First-principles data

YNiMnZn in R3m, rhombohedral | DFT (PBEsol) | longitudinal wave velocity of the polycrystalline aggregate: 4.563 km s⁻¹ | polycrystalline shear wave velocity: 2.389 km s⁻¹ | Debye temperature Θ$_D$ from the average sound velocity: 308.4 K
Ti$_3$NbRu in R3m, rhombohedral | HSE06 hybrid DFT | longitudinal wave velocity of the polycrystalline aggregate: 6.269 km s⁻¹ | polycrystalline shear wave velocity: 3.415 km s⁻¹ | Debye temperature Θ$_D$ from the average sound velocity: 449.5 K
Pd$_4$Cu$_2$InSn in Cmmm, orthorhombic | DFT (PBEsol) | longitudinal wave velocity of the polycrystalline aggregate: 4.683 km s⁻¹ | polycrystalline shear wave velocity: 2.234 km s⁻¹ | Debye temperature Θ$_D$ from the average sound velocity: 303.5 K
Pd$_5$PtAg$_2$ in Immm, orthorhombic | DFT (PBEsol) | longitudinal wave velocity of the polycrystalline aggregate: 4.637 km s⁻¹ | polycrystalline shear wave velocity: 2.249 km s⁻¹ | Debye temperature Θ$_D$ from the average sound velocity: 305.0 K
TiZrGe$_2$Si$_2$ in F222, orthorhombic | DFT (PBEsol) | longitudinal wave velocity of the polycrystalline aggregate: 6.711 km s⁻¹ | polycrystalline shear wave velocity: 4.107 km s⁻¹ | Debye temperature Θ$_D$ from the average sound velocity: 537.6 K
TiPdNiAl in F-43m | MACE-MPA-0 (machine-learned potential) | longitudinal wave velocity of the polycrystalline aggregate: 5.051 km s⁻¹ | polycrystalline shear wave velocity: 1.973 km s⁻¹ | Debye temperature Θ$_D$ from the average sound velocity: 276.0 K
RbNa2As in Fm-3m | PET-MAD-S 1.6 (machine-learned potential) | longitudinal wave velocity of the polycrystalline aggregate: 3.404 km s⁻¹ | polycrystalline shear wave velocity: 1.808 km s⁻¹ | Debye temperature Θ$_D$ from the average sound velocity: 201.9 K
Sc6Si2TeSe3 in C2 | DFT (PBEsol) (remark: doubtful: it relaxed to a cell whose proportions differ from the given one's by over 8%) | longitudinal wave velocity of the polycrystalline aggregate: 5.712 km s⁻¹ | polycrystalline shear wave velocity: 3.348 km s⁻¹ | Debye temperature Θ$_D$ from the average sound velocity: 403.7 K
Co$_2$AuIn in P4/mmm, tetragonal | DFT (PBEsol) | longitudinal wave velocity of the polycrystalline aggregate: 4.416 km s⁻¹ | polycrystalline shear wave velocity: 2.115 km s⁻¹ | Debye temperature Θ$_D$ from the average sound velocity: 292.9 K
Sr$_2$ScAuO$_6$ in Fm$\bar{3}$m, cubic | MACE-MPA-0 (machine-learned potential) | longitudinal wave velocity of the polycrystalline aggregate: 6.071 km s⁻¹ | polycrystalline shear wave velocity: 3.328 km s⁻¹ | Debye temperature Θ$_D$ from the average sound velocity: 464.8 K
zinc-blende beryllium sulphide | PET-MAD-S 1.6 (machine-learned potential) | longitudinal wave velocity of the polycrystalline aggregate: 8.838 km s⁻¹ | polycrystalline shear wave velocity: 5.322 km s⁻¹ | Debye temperature Θ$_D$ from the average sound velocity: 719.6 K
CoGaGe in F$\bar{4}$3m, cubic | PET-OMat-S (machine-learned potential) | longitudinal wave velocity of the polycrystalline aggregate: 4.694 km s⁻¹ | polycrystalline shear wave velocity: 2.249 km s⁻¹ | Debye temperature Θ$_D$ from the average sound velocity: 304.7 K
Ta$_3$Ag in Pm$\bar{3}$n, cubic | PET-OMAD-S (machine-learned potential) | longitudinal wave velocity of the polycrystalline aggregate: 4.086 km s⁻¹ | polycrystalline shear wave velocity: 1.897 km s⁻¹ | Debye temperature Θ$_D$ from the average sound velocity: 245.9 K
ScTiMn4 in F-43m | PET-OMat-S (machine-learned potential) | longitudinal wave velocity of the polycrystalline aggregate: 5.603 km s⁻¹ | polycrystalline shear wave velocity: 2.127 km s⁻¹ | Debye temperature Θ$_D$ from the average sound velocity: 303.5 K
KGaGeSe$_2$S$_2$ in C2, monoclinic | HSE06 hybrid DFT | longitudinal wave velocity of the polycrystalline aggregate: 3.360 km s⁻¹ | polycrystalline shear wave velocity: 1.902 km s⁻¹ | Debye temperature Θ$_D$ from the average sound velocity: 206.6 K
Ca$_2$AgSb in Fm$\bar{3}$m, cubic | PET-MAD-S 1.6+D3(BJ) (machine-learned potential) | longitudinal wave velocity of the polycrystalline aggregate: 3.887 km s⁻¹ | polycrystalline shear wave velocity: 2.211 km s⁻¹ | Debye temperature Θ$_D$ from the average sound velocity: 246.8 K